Computed values

Within r²SCAN+DMFT at 600 K, CoGeS3 (C2221, #20) (double counting: following, bands: r2scan, kelvin: 600) is found to have a minimum of the magnetic-ion character at the VBM and at the CBM (DMFT, 0 if gapless or if the gap is set by a wide band) of 43 %.

Sc2(CN2)3 (R-3c, #167) was studied in SCAN, where its cell volume per atom equals 13.4 Å3/atom.